{"compound": "ScNbNi6", "space_group": "P-6m2", "method": "DFT (r2SCAN)", "modulus of elasticity in shear [GPa]": 85.3, "Young's modulus [GPa]": 224}
{"compound": "BiTa29N50", "space_group": "Amm2", "method": "DFT (r2SCAN)", "modulus of elasticity in shear [GPa]": 104, "Young's modulus [GPa]": 274}
{"compound": "CaPb2MgO6", "space_group": "R3", "method": "DFT (r2SCAN)", "modulus of elasticity in shear [GPa]": 59, "Young's modulus [GPa]": 153}
{"compound": "PbZr2O6", "space_group": "Pc", "method": "DFT (r2SCAN)", "modulus of elasticity in shear [GPa]": 73, "Young's modulus [GPa]": 189}